First-principles data

compound	system	theory	remark	result
adsorbate-free cubic-phase TaN(100) with structural distortion	surface Ta atom (bonded to 5 N, and to N and Si of the adsorbate; 0.4 Å below the adsorbate-free surface's top heavy atom) beside reacted SiH3(NiPr2) (split into C6H16NSi (on N and Ta) and H (on Ta)), areal coverage of 0.65 per square nanometer	r2SCAN ΔSCF on r2SCAN+rVV10 geometries	its lab check passed, but had no case like this; the thin slab distorts; the surface is metastable, as it has a lower form; the slab is probably too thin, so it may be 0.4 eV off; its calibration, in a metal, may not carry over; other products may be lower	E$_B$(Ta 4f7/2) (E$_F$ = 0, calibrated to one experimental line) 24.00 eV
amorphous mixed oxide of indium, gallium and zinc in the atomic proportions 1:2:1	In atom (neighbours O at 2.07, 2.09, 2.14, 2.18 and 2.28 Å; nearest metal Ga at 2.88 Å; 2.44 Å from the defect) at interstitial H (charge +1; as a hydroxyl; nearest metals Zn at 2.4 Å, Ga at 2.4 Å, In at 2.4 Å, Ga at 2.8 Å and In at 2.8 Å)	LAK ΔSCF on r2SCAN geometries	not checked against measurements; a learned potential made the glass; without the cell's charged background, about 0.2 eV higher per unit of positive charge	In 3d core-level shift (CLS) from the mean In binding energy in the pristine film 0.44 eV